Relaxed structures from a DFT study of MoCp(CO)2(NO) adsorbed on Mo(110) precovered with 9.1 CO per nm²

They can include metastable forms and reference structures, such as a clean host or a free molecule. Learned potentials proposed many of the starting structures, and made any amorphous part.

A slab (C23H5Mo101NO19), relaxed in rev-vdW-DF2 with the first 50 atoms held:
149
Lattice="13.6343 0 0 -4.5448 12.8545 0 0 0 25" pbc="T T F"
Mo 0 0 6
Mo 2.727 0 6
Mo 5.454 0 6
Mo 8.181 0 6
Mo 10.907 0 6
Mo -0.909 2.571 6
Mo 1.818 2.571 6
Mo 4.545 2.571 6
Mo 7.272 2.571 6
Mo 9.998 2.571 6
Mo -1.818 5.142 6
Mo 0.909 5.142 6
Mo 3.636 5.142 6
Mo 6.363 5.142 6
Mo 9.089 5.142 6
Mo -2.727 7.713 6
Mo 0 7.713 6
Mo 2.727 7.713 6
Mo 5.454 7.713 6
Mo 8.181 7.713 6
Mo -3.636 10.284 6
Mo -0.909 10.284 6
Mo 1.818 10.284 6
Mo 4.545 10.284 6
Mo 7.272 10.284 6
Mo 0.909 1.286 8.226
Mo 3.636 1.286 8.226
Mo 6.363 1.286 8.226
Mo 9.089 1.286 8.226
Mo 11.816 1.286 8.226
Mo 0 3.856 8.226
Mo 2.727 3.856 8.226
Mo 5.454 3.856 8.226
Mo 8.181 3.856 8.226
Mo 10.907 3.856 8.226
Mo -0.909 6.427 8.226
Mo 1.818 6.427 8.226
Mo 4.545 6.427 8.226
Mo 7.272 6.427 8.226
Mo 9.999 6.427 8.226
Mo -1.818 8.998 8.226
Mo 0.909 8.998 8.226
Mo 3.636 8.998 8.226
Mo 6.363 8.998 8.226
Mo 9.089 8.998 8.226
Mo -2.727 11.569 8.226
Mo 0 11.569 8.226
Mo 2.727 11.569 8.226
Mo 5.454 11.569 8.226
Mo 8.181 11.569 8.226
Mo 0 0.01 10.439
Mo 5.488 0.025 10.412
Mo 7.293 2.586 10.421
Mo -1.8 5.108 10.444
Mo 3.627 5.14 10.422
Mo 6.38 5.179 10.42
Mo 0.013 7.694 10.441
Mo 5.432 7.731 10.414
Mo 8.152 7.72 10.439
Mo 10.89 7.673 10.443
Mo -0.925 10.242 10.416
Mo -3.632 10.305 10.428
Mo 7.263 10.294 10.418
Mo 3.656 12.843 10.442
Mo 2.716 0.015 10.482
Mo 10.911 0.001 10.454
Mo -0.892 2.555 10.469
Mo 1.82 2.567 10.454
Mo 4.537 2.575 10.455
Mo 10.013 2.563 10.457
Mo 0.912 5.13 10.455
Mo 9.111 5.143 10.457
Mo 2.714 7.725 10.469
Mo 1.81 10.283 10.533
Mo 4.524 10.28 10.474
Mo 6.364 1.273 12.577
Mo 5.446 3.869 12.625
Mo 4.559 6.425 12.632
Mo 9.984 6.437 12.581
Mo 7.241 6.451 12.582
Mo 9.007 8.924 12.629
Mo -1.866 8.999 12.561
Mo 8.209 11.535 12.643
Mo -0.08 11.584 12.559
Mo 3.682 1.317 12.686
Mo 9.069 1.282 12.69
Mo 11.816 1.258 12.701
Mo 0.016 3.859 12.696
Mo 2.735 3.863 12.692
Mo 8.16 3.877 12.674
Mo 10.915 3.863 12.68
Mo 1.835 6.438 12.684
Mo -0.909 6.456 12.669
Mo 3.697 8.947 12.693
Mo 6.371 9.004 12.671
Mo -2.789 11.511 12.695
Mo 5.446 11.541 12.692
Mo 0.95 1.246 12.784
Mo 0.884 9.023 12.776
Mo 2.683 11.573 12.752
N -0.581 10.18 14.033
C 1.056 12.637 14.127
C 2.154 0.431 14.282
C 7.245 4.723 14.276
C 2.467 9.841 14.347
O -2.003 10.166 14.287
O 5.241 1.046 14.363
C 8.132 1.878 14.389
C 10.023 4.564 14.372
C -1.722 7.175 14.37
C 10.963 1.714 14.493
C 4.666 3.646 14.496
C 2.001 4.256 14.545
C -0.804 4.472 14.456
C 1.166 7.028 14.487
C 8.877 8.177 14.521
C 4.749 12.005 14.524
C 0.112 1.79 14.557
C 4.318 6.566 14.666
C 6.157 9.28 14.687
C 7.932 11.783 14.655
O 3.443 9.138 14.772
Mo 0.947 10.908 15.084
O 7.037 5.16 15.35
O 2.452 0.185 15.405
O 7.791 2.004 15.503
O 9.83 4.855 15.488
O -1.975 7.447 15.478
O 10.755 1.844 15.633
O 4.551 3.48 15.641
O -0.987 4.633 15.598
O 0.998 7.202 15.632
O 8.805 7.846 15.632
O -0.047 1.911 15.703
O 1.836 4.338 15.694
O 4.552 12.11 15.67
O 4.239 6.597 15.815
O 6.103 9.346 15.838
O 7.863 11.87 15.806
H 4.385 0.26 16.87
H 2.509 12.747 16.945
H -1.349 10.693 17.05
C 1.757 11.965 17.022
C 0.345 12.16 16.987
C 2.007 10.566 17.146
C -0.278 10.884 17.086
C 0.746 9.899 17.198
H 2.985 10.092 17.186
H 0.594 8.825 17.267

A slab (C23H5Mo101NO19), relaxed in rev-vdW-DF2 with the first 50 atoms held:
149
Lattice="13.6343 0 0 -4.5448 12.8545 0 0 0 25" pbc="T T F"
Mo 0 0 6
Mo 2.727 0 6
Mo 5.454 0 6
Mo 8.181 0 6
Mo 10.907 0 6
Mo -0.909 2.571 6
Mo 1.818 2.571 6
Mo 4.545 2.571 6
Mo 7.272 2.571 6
Mo 9.998 2.571 6
Mo -1.818 5.142 6
Mo 0.909 5.142 6
Mo 3.636 5.142 6
Mo 6.363 5.142 6
Mo 9.089 5.142 6
Mo -2.727 7.713 6
Mo 0 7.713 6
Mo 2.727 7.713 6
Mo 5.454 7.713 6
Mo 8.181 7.713 6
Mo -3.636 10.284 6
Mo -0.909 10.284 6
Mo 1.818 10.284 6
Mo 4.545 10.284 6
Mo 7.272 10.284 6
Mo 0.909 1.286 8.226
Mo 3.636 1.286 8.226
Mo 6.363 1.286 8.226
Mo 9.089 1.286 8.226
Mo 11.816 1.286 8.226
Mo 0 3.856 8.226
Mo 2.727 3.856 8.226
Mo 5.454 3.856 8.226
Mo 8.181 3.856 8.226
Mo 10.907 3.856 8.226
Mo -0.909 6.427 8.226
Mo 1.818 6.427 8.226
Mo 4.545 6.427 8.226
Mo 7.272 6.427 8.226
Mo 9.999 6.427 8.226
Mo -1.818 8.998 8.226
Mo 0.909 8.998 8.226
Mo 3.636 8.998 8.226
Mo 6.363 8.998 8.226
Mo 9.089 8.998 8.226
Mo -2.727 11.569 8.226
Mo 0 11.569 8.226
Mo 2.727 11.569 8.226
Mo 5.454 11.569 8.226
Mo 8.181 11.569 8.226
Mo 0.004 0.003 10.45
Mo 5.485 0.037 10.417
Mo 4.534 2.565 10.443
Mo 7.3 2.597 10.45
Mo 10.021 2.557 10.421
Mo -1.813 5.136 10.426
Mo 3.638 5.165 10.437
Mo 6.366 5.154 10.417
Mo 0.003 7.706 10.443
Mo 8.158 7.709 10.413
Mo 10.896 7.675 10.442
Mo -0.927 10.255 10.421
Mo 7.256 10.285 10.422
Mo 9.991 10.296 10.425
Mo 3.651 12.843 10.444
Mo 2.713 0.008 10.492
Mo 10.914 0.005 10.457
Mo -0.881 2.573 10.468
Mo 1.832 2.561 10.452
Mo 0.891 5.135 10.461
Mo 9.085 5.14 10.481
Mo 2.7 7.738 10.455
Mo 5.442 7.699 10.459
Mo 1.809 10.289 10.514
Mo 4.536 10.286 10.47
Mo 6.351 1.286 12.6
Mo 0.018 3.852 12.619
Mo 5.466 3.923 12.582
Mo 8.193 3.864 12.611
Mo 10.954 3.877 12.632
Mo 4.543 6.431 12.6
Mo 9.999 6.425 12.611
Mo -1.866 8.985 12.58
Mo 9.071 8.974 12.585
Mo -0.043 11.603 12.569
Mo 11.816 1.25 12.701
Mo 3.681 1.323 12.716
Mo 9.078 1.313 12.684
Mo 2.719 3.85 12.657
Mo 7.277 6.441 12.734
Mo 1.831 6.461 12.684
Mo 3.677 8.954 12.652
Mo 6.403 9.044 12.692
Mo -2.772 11.521 12.696
Mo 2.685 11.596 12.746
Mo 5.422 11.563 12.705
Mo 8.223 11.586 12.652
Mo 0.943 1.292 12.758
Mo -0.903 6.44 12.759
Mo 0.894 9.041 12.757
N -0.565 10.182 14.009
C 1.086 12.639 14.167
C 2.112 0.342 14.259
C 6.173 7.204 14.333
C 2.47 9.747 14.345
O -1.977 10.175 14.289
O 5.264 1.053 14.406
C 8.209 2.05 14.354
C 0.128 2.094 14.446
C 0.148 5.741 14.397
C 8.281 5.745 14.365
C 2.837 6.21 14.421
C -1.933 7.17 14.36
C 4.539 12.156 14.424
C 6.116 9.948 14.505
C 11.008 1.424 14.561
C 2.913 3.244 14.595
C 5.685 4.089 14.613
C 11.058 4.244 14.642
C 8.939 8.963 14.635
O 3.475 9.071 14.746
C 8.345 11.984 14.655
Mo 0.973 10.854 15.077
O 2.368 0.146 15.404
O 7.912 2.271 15.467
O 0.324 5.473 15.526
O 8.574 5.536 15.48
O 3.184 6.155 15.534
O 5.858 7.263 15.463
O -2.229 7.416 15.47
O -0.06 2.409 15.555
O 4.265 12.285 15.558
O 10.811 1.446 15.704
O 2.962 3.016 15.729
O 6.098 10.103 15.66
O 5.773 4.184 15.757
O 11.139 4.396 15.782
O 8.902 8.934 15.786
O 8.442 12.117 15.799
H -1.205 10.063 17.024
H -0.5 12.672 17.024
H 1.066 8.584 17.091
C 1.006 9.671 17.097
H 3.168 10.286 17.09
C -0.189 10.451 17.07
C 2.118 10.57 17.095
C 0.181 11.827 17.065
C 1.607 11.9 17.077
H 2.2 12.811 17.057

A slab (C23H5Mo101NO19), relaxed in rev-vdW-DF2 with the first 50 atoms held:
149
Lattice="13.6343 0 0 -4.5448 12.8545 0 0 0 25" pbc="T T F"
Mo 0 0 6
Mo 2.727 0 6
Mo 5.454 0 6
Mo 8.181 0 6
Mo 10.907 0 6
Mo -0.909 2.571 6
Mo 1.818 2.571 6
Mo 4.545 2.571 6
Mo 7.272 2.571 6
Mo 9.998 2.571 6
Mo -1.818 5.142 6
Mo 0.909 5.142 6
Mo 3.636 5.142 6
Mo 6.363 5.142 6
Mo 9.089 5.142 6
Mo -2.727 7.713 6
Mo 0 7.713 6
Mo 2.727 7.713 6
Mo 5.454 7.713 6
Mo 8.181 7.713 6
Mo -3.636 10.284 6
Mo -0.909 10.284 6
Mo 1.818 10.284 6
Mo 4.545 10.284 6
Mo 7.272 10.284 6
Mo 0.909 1.286 8.226
Mo 3.636 1.286 8.226
Mo 6.363 1.286 8.226
Mo 9.089 1.286 8.226
Mo 11.816 1.286 8.226
Mo 0 3.856 8.226
Mo 2.727 3.856 8.226
Mo 5.454 3.856 8.226
Mo 8.181 3.856 8.226
Mo 10.907 3.856 8.226
Mo -0.909 6.427 8.226
Mo 1.818 6.427 8.226
Mo 4.545 6.427 8.226
Mo 7.272 6.427 8.226
Mo 9.999 6.427 8.226
Mo -1.818 8.998 8.226
Mo 0.909 8.998 8.226
Mo 3.636 8.998 8.226
Mo 6.363 8.998 8.226
Mo 9.089 8.998 8.226
Mo -2.727 11.569 8.226
Mo 0 11.569 8.226
Mo 2.727 11.569 8.226
Mo 5.454 11.569 8.226
Mo 8.181 11.569 8.226
Mo 0 0.01 10.446
Mo 5.477 0.024 10.414
Mo 1.827 2.563 10.444
Mo 4.53 2.568 10.436
Mo 7.278 2.575 10.389
Mo 10.003 2.56 10.428
Mo 6.366 5.15 10.416
Mo 3.634 5.152 10.43
Mo 0.013 7.695 10.445
Mo 5.455 7.716 10.44
Mo 8.162 7.711 10.41
Mo 10.883 7.677 10.438
Mo -0.926 10.246 10.418
Mo -3.638 10.305 10.433
Mo 7.264 10.291 10.434
Mo 3.65 12.839 10.44
Mo 2.71 0.013 10.484
Mo 10.919 0.005 10.453
Mo -0.878 2.577 10.488
Mo 0.907 5.135 10.462
Mo 9.089 5.144 10.466
Mo 11.814 5.127 10.45
Mo 2.724 7.725 10.477
Mo 1.811 10.284 10.526
Mo 4.534 10.282 10.476
Mo 6.357 1.306 12.57
Mo 0.044 3.869 12.614
Mo 5.481 3.903 12.586
Mo 9.976 6.454 12.617
Mo -1.859 9.006 12.573
Mo 9.076 8.97 12.599
Mo -0.06 11.618 12.564
Mo 3.686 1.339 12.722
Mo 9.072 1.33 12.667
Mo 11.801 1.276 12.692
Mo 2.743 3.832 12.651
Mo 8.234 3.923 12.677
Mo 10.982 3.914 12.669
Mo 1.814 6.436 12.702
Mo 4.553 6.385 12.687
Mo 7.277 6.443 12.68
Mo -0.918 6.474 12.679
Mo 3.71 8.947 12.68
Mo 6.411 9.022 12.682
Mo -2.771 11.526 12.694
Mo 2.689 11.595 12.74
Mo 5.437 11.567 12.691
Mo 8.214 11.572 12.659
Mo 0.96 1.27 12.779
Mo 0.889 9.037 12.77
N -0.546 10.193 14.028
C 1.051 12.684 14.14
C 2.134 0.429 14.291
C 8.113 1.994 14.335
C 8.86 4.907 14.346
C -1.886 7.195 14.316
C 2.48 9.856 14.321
O -1.962 10.187 14.289
O 5.226 1.098 14.37
C 12.039 4.445 14.35
C 4.656 12.169 14.449
C 10.914 1.776 14.458
C 0.094 1.863 14.516
C 0.932 6.889 14.457
C 2.221 4.009 14.614
C 5.508 4.002 14.638
C 3.791 6.521 14.572
C 6.706 6.906 14.579
C 8.966 9.066 14.644
C 6.031 9.695 14.565
C 7.863 12.024 14.616
O 3.443 9.143 14.756
Mo 0.981 10.93 15.078
O 2.402 0.193 15.423
O 9.137 5.247 15.44
O -2.202 7.445 15.417
O 7.791 2.128 15.454
O -1.297 4.59 15.475
O 10.696 1.946 15.591
O -0.088 2.054 15.649
O 0.715 7.04 15.6
O 4.432 12.324 15.588
O 3.626 6.537 15.72
O 6.585 7 15.728
O 5.961 9.846 15.714
O 2.026 4.05 15.754
O 5.512 4.014 15.789
O 8.963 9.109 15.796
O 7.778 12.16 15.763
H 6.729 0.147 16.951
H 3.263 10.52 17.043
C 1.633 12.066 17.022
H -0.505 12.741 17.019
C 1.136 9.814 17.142
H -1.092 10.102 17.126
C -0.094 10.538 17.122
C 2.203 10.759 17.072
C 0.214 11.928 17.063
H 1.243 8.733 17.162

A slab (C23H5Mo101NO19), relaxed in rev-vdW-DF2 with the first 50 atoms held:
149
Lattice="13.6343 0 0 -4.5448 12.8545 0 0 0 25" pbc="T T F"
Mo 0 0 6
Mo 2.727 0 6
Mo 5.454 0 6
Mo 8.181 0 6
Mo 10.907 0 6
Mo -0.909 2.571 6
Mo 1.818 2.571 6
Mo 4.545 2.571 6
Mo 7.272 2.571 6
Mo 9.998 2.571 6
Mo -1.818 5.142 6
Mo 0.909 5.142 6
Mo 3.636 5.142 6
Mo 6.363 5.142 6
Mo 9.089 5.142 6
Mo -2.727 7.713 6
Mo 0 7.713 6
Mo 2.727 7.713 6
Mo 5.454 7.713 6
Mo 8.181 7.713 6
Mo -3.636 10.284 6
Mo -0.909 10.284 6
Mo 1.818 10.284 6
Mo 4.545 10.284 6
Mo 7.272 10.284 6
Mo 0.909 1.286 8.226
Mo 3.636 1.286 8.226
Mo 6.363 1.286 8.226
Mo 9.089 1.286 8.226
Mo 11.816 1.286 8.226
Mo 0 3.856 8.226
Mo 2.727 3.856 8.226
Mo 5.454 3.856 8.226
Mo 8.181 3.856 8.226
Mo 10.907 3.856 8.226
Mo -0.909 6.427 8.226
Mo 1.818 6.427 8.226
Mo 4.545 6.427 8.226
Mo 7.272 6.427 8.226
Mo 9.999 6.427 8.226
Mo -1.818 8.998 8.226
Mo 0.909 8.998 8.226
Mo 3.636 8.998 8.226
Mo 6.363 8.998 8.226
Mo 9.089 8.998 8.226
Mo -2.727 11.569 8.226
Mo 0 11.569 8.226
Mo 2.727 11.569 8.226
Mo 5.454 11.569 8.226
Mo 8.181 11.569 8.226
Mo 10.896 0.024 10.412
Mo -0.898 2.573 10.435
Mo 7.3 2.56 10.412
Mo 10.011 2.57 10.44
Mo 0.906 5.129 10.425
Mo 3.627 5.137 10.428
Mo 9.117 5.122 10.434
Mo 11.816 5.123 10.436
Mo -2.724 7.711 10.444
Mo -0.003 7.719 10.436
Mo 2.716 7.707 10.449
Mo -3.624 10.257 10.445
Mo 4.581 10.307 10.421
Mo -1.828 12.841 10.416
Mo 3.628 12.848 10.448
Mo 9.072 12.842 10.445
Mo 5.436 0.019 10.454
Mo 1.815 2.557 10.457
Mo 4.539 2.585 10.483
Mo 6.348 5.148 10.495
Mo 5.434 7.744 10.468
Mo 8.168 7.702 10.48
Mo -0.893 10.276 10.471
Mo 1.81 10.295 10.463
Mo 7.275 10.305 10.457
Mo 9.121 1.306 12.649
Mo 11.807 1.258 12.649
Mo 5.499 3.84 12.577
Mo -0.921 6.41 12.627
Mo 7.33 6.385 12.631
Mo 1.751 6.479 12.581
Mo 3.59 9.133 12.6
Mo 2.708 11.602 12.577
Mo 8.13 11.585 12.568
Mo 6.349 1.232 12.686
Mo 0.96 1.345 12.687
Mo 3.674 1.371 12.718
Mo -0.02 3.839 12.71
Mo 8.173 3.806 12.704
Mo 10.92 3.847 12.705
Mo 10.008 6.409 12.699
Mo -1.814 8.968 12.693
Mo 6.314 8.966 12.724
Mo 9.078 9.001 12.681
Mo -2.739 11.595 12.658
Mo -0.043 11.566 12.694
Mo 5.448 11.601 12.653
Mo 2.718 3.968 12.751
Mo 4.487 6.466 12.777
Mo 0.893 9.019 12.813
O 4.306 4.768 13.86
N 6.085 7.228 13.915
C 3.023 7.69 14.106
C 8.127 9.707 14.316
C 4.967 10.026 14.251
C 6.556 0.137 14.416
C 7.225 4.28 14.428
C 1.757 4.65 14.419
C 9.17 7.027 14.442
O 1.711 7.563 14.384
C -3.73 12.059 14.361
C -0.909 12.224 14.43
C 4.282 2.1 14.509
C 10.079 4.363 14.487
C -2.602 9.436 14.506
C 1.272 1.869 14.637
C -0.868 3.888 14.563
C -1.284 6.829 14.593
C 0.297 9.825 14.584
C 11.769 0.926 14.67
C 8.909 1.654 14.656
O 5.1 11.262 14.653
Mo 4.742 8.187 15.011
O 7.813 9.982 15.416
O 6.874 4.472 15.526
O 1.642 4.969 15.538
O -4.057 12.125 15.481
O 2.102 12.547 15.497
O 4.506 2.419 15.606
O 9.888 4.478 15.633
O 8.873 7.161 15.566
O -2.796 9.55 15.648
O -1.122 12.389 15.569
O -1.022 3.868 15.715
O -1.355 6.94 15.744
O 0.231 9.938 15.741
O 11.724 0.763 15.81
O 8.839 1.754 15.804
O 1.398 2.03 15.775
H 5.088 5.874 16.934
H 2.638 7.02 16.882
C 4.879 6.941 16.991
C 3.586 7.547 16.953
C 3.76 8.96 17.009
H 2.967 9.704 16.973
H 6.931 7.849 17.087
C 5.852 7.982 17.073
C 5.161 9.229 17.073
H 5.621 10.213 17.098
